| Formula | Space group | Method | Remark | Result |
|---|---|---|---|---|
| NiGeO3 | #148 | Boltzmann equation in r²SCAN+U | without scattering by spins | ratio of the best direction's lattice thermal conductivity to the worst's at 300 K by the Boltzmann equation in r2SCAN+U 1.13; lattice thermal conductivity in its worst direction at 300 K by the Boltzmann equation in r2SCAN+U 16.77 W/(m K); mean lattice thermal conductivity at 300 K by the Boltzmann equation in r2SCAN+U 18.18 W/(m K); mean lattice thermal conductivity in r2SCAN+U at 300 K in grains of 50 nm 7.8 W/(m K) |
| Ba3Mn2O8 | R-3m | Boltzmann equation in r²SCAN+U | without scattering by spins | ratio of the best direction's lattice thermal conductivity to the worst's at 300 K by the Boltzmann equation in r2SCAN+U 1.19; lattice thermal conductivity in its worst direction at 300 K by the Boltzmann equation in r2SCAN+U 0.93 W/(m K); mean lattice thermal conductivity at 300 K by the Boltzmann equation in r2SCAN+U 0.98 W/(m K) |
| CaCoTi(AsO4)3 | R3c | Boltzmann equation in r²SCAN+U | without scattering by spins | ratio of the best direction's lattice thermal conductivity to the worst's at 300 K by the Boltzmann equation in r2SCAN+U 1.05; lattice thermal conductivity in its worst direction at 300 K by the Boltzmann equation in r2SCAN+U 1.45 W/(m K); mean lattice thermal conductivity in r2SCAN+U at 300 K 1.50 W/(m K) |
| inverse trirutile WCr2O6 | #136 | Boltzmann equation in r²SCAN+U | without scattering by spins | ratio of the best direction's lattice thermal conductivity to the worst's at 300 K by the Boltzmann equation in r2SCAN+U 1.09; lattice thermal conductivity in its worst direction at 300 K by the Boltzmann equation in r2SCAN+U 25.87 W/(m K); mean lattice thermal conductivity in r2SCAN+U at 300 K 26.6 W/(m K) |
| Cr5P4O16 | #2 | Boltzmann equation in r²SCAN+U | without scattering by spins | ratio of the best direction's lattice thermal conductivity to the worst's at 300 K by the Boltzmann equation in r2SCAN+U 1.41; lattice thermal conductivity in its worst direction at 300 K by the Boltzmann equation in r2SCAN+U 2.89 W/(m K); mean lattice thermal conductivity at 300 K by the Boltzmann equation in r2SCAN+U 3.45 W/(m K); mean lattice thermal conductivity in r2SCAN+U at 300 K in grains of 50 nm 2.4 W/(m K) |
| TiMnCa2O6 | #14 | Boltzmann equation in r²SCAN+U | without scattering by spins | ratio of the best direction's lattice thermal conductivity to the worst's at 300 K by the Boltzmann equation in r2SCAN+U 1.11; lattice thermal conductivity in its worst direction at 300 K by the Boltzmann equation in r2SCAN+U 6.77 W/(m K); mean lattice thermal conductivity at 300 K by the Boltzmann equation in r2SCAN+U 7.06 W/(m K); mean lattice thermal conductivity in r2SCAN+U at 300 K in grains of 50 nm 4.5 W/(m K) |
| SrCo2As2O8 | #2 | Boltzmann equation in r²SCAN+U | without scattering by spins | ratio of the best direction's lattice thermal conductivity to the worst's at 300 K by the Boltzmann equation in r2SCAN+U 1.37; lattice thermal conductivity in its worst direction at 300 K by the Boltzmann equation in r2SCAN+U 1.18 W/(m K); mean lattice thermal conductivity in r2SCAN+U at 300 K 1.30 W/(m K) |
| VSnO4 | #65 | Boltzmann equation in r²SCAN+U | without scattering by spins | ratio of the best direction's lattice thermal conductivity to the worst's at 300 K by the Boltzmann equation in r2SCAN+U 1.73; lattice thermal conductivity in r2SCAN+U at 300 K in the worst direction 16.3 W/(m K); mean lattice thermal conductivity at 300 K by the Boltzmann equation in r2SCAN+U 22.31 W/(m K) |